{"formula": "MoH2Cp2 adsorbed on Mo(110) precovered with 4.6 NH per nm²", "case": "supercell area of 1.75 nm²", "xc": "RPBE//rev-vdW-DF2", "remark": "the same calculation in rev-vdW-DF2 missed its lab check on clean surfaces; an adsorbate's ring lies on the surface, and has nearly left its metal; an adsorbed state may be short-lived; it may split as it lands", "ΔΔE_ads vs. clean surface (positive = weaker binding) [eV]": 0.68}
{"formula": "CH3OH on (211)-oriented iridium with a preadsorbed MeCp density of 1.6 × 10¹⁴ cm⁻²", "case": "supercell area of 1.82 nm²", "xc": "r2SCAN+rVV10//rev-vdW-DF2", "remark": "the same calculation in rev-vdW-DF2 missed its lab check on clean surfaces; the clean surface's cell may differ in width", "ΔΔE_ads vs. clean surface (positive = weaker binding) [eV]": 0.14}